According to r2SCAN+U shifted to the HSE06 gap, monoclinic Mn3Fe(PO4)4 (space group Cm) has a direct absorption edge (α = 1 μm⁻¹) of 2.92 eV, a calculated optical absorption onset relative to Eg of 0.00 eV, a direct absorption edge (α = 10 μm⁻¹) of 3.93 eV, an α_dir(589 nm) of 0.00 per μm and a limiting efficiency of a 0.5-micrometre-thick solar cell based on the direct absorption spectrum of 5.5 %.

According to r2SCAN shifted to the HSE06 gap, K4SiO4 (space group P21/c) has a direct absorption edge (α = 1 μm⁻¹) of 5.69 eV, a calculated optical absorption onset relative to Eg of 1.04 eV, a direct absorption edge (α = 10 μm⁻¹) of 6.17 eV, an α_dir(589 nm) of 0.00 per μm and a limiting efficiency of a 0.5-micrometre-thick solar cell based on the direct absorption spectrum of 0.0 %.

According to r2SCAN+U+rVV10 shifted to the HSE06 gap, monoclinic LiTl2TiCl6 (space group C2/m) has a direct absorption edge (α = 1 μm⁻¹) of 3.43 eV, a calculated optical absorption onset relative to Eg of 0.76 eV, a direct absorption edge (α = 10 μm⁻¹) of 4.66 eV, an α_dir(589 nm) of 0.00 per μm and a limiting efficiency of a 0.5-micrometre-thick solar cell based on the direct absorption spectrum of 0.7 %.

At the r2SCAN shifted to the HSE06 gap level, monoclinic AuAsO4 (space group C2/c) shows a direct absorption edge (α = 1 μm⁻¹) of 3.93 eV, a calculated optical absorption onset relative to Eg of 0.21 eV, a direct absorption edge (α = 10 μm⁻¹) of 4.34 eV, an α_dir(589 nm) of 0.00 per μm and a limiting efficiency of a 0.5-micrometre-thick solar cell based on the direct absorption spectrum of 0.1 %.

At the r2SCAN shifted to the HSE06 gap level, rhombohedral Li3Ag3ZnF8 (space group R-3m) shows a direct absorption edge (α = 1 μm⁻¹) of 4.56 eV, a calculated optical absorption onset relative to Eg of 0.69 eV, a direct absorption edge (α = 10 μm⁻¹) of 5.95 eV, an α_dir(589 nm) of 0.00 per μm and a limiting efficiency of a 0.5-micrometre-thick solar cell based on the direct absorption spectrum of 0.0 %.

According to r2SCAN+rVV10 shifted to the HSE06 gap, KNaCeCl6 (space group P-31c) has a direct absorption edge (α = 1 μm⁻¹) of 3.46 eV, a calculated optical absorption onset relative to Eg of 0.15 eV, a direct absorption edge (α = 10 μm⁻¹) of 3.49 eV, an α_dir(589 nm) of 0.00 per μm and a limiting efficiency of a 0.5-micrometre-thick solar cell based on the direct absorption spectrum of 1.5 %.

According to r2SCAN+rVV10 shifted to the HSE06 gap, monoclinic C12H12CoN10O2 (space group P21/c) has a direct absorption edge (α = 1 μm⁻¹) of 4.22 eV, a calculated optical absorption onset relative to Eg of 0.37 eV, a direct absorption edge (α = 10 μm⁻¹) of 4.35 eV, an α_dir(589 nm) of 0.00 per μm and a limiting efficiency of a 0.5-micrometre-thick solar cell based on the direct absorption spectrum of 0.0 %.

At the r2SCAN+U+rVV10 shifted to the HSE06 gap level, triclinic RbCrBr3 (space group P-1) shows a direct absorption edge (α = 1 μm⁻¹) of 2.89 eV, a calculated optical absorption onset relative to Eg of 0.08 eV, a direct absorption edge (α = 10 μm⁻¹) of 4.90 eV, an α_dir(589 nm) of 0.00 per μm and a limiting efficiency of a 0.5-micrometre-thick solar cell based on the direct absorption spectrum of 3.4 %.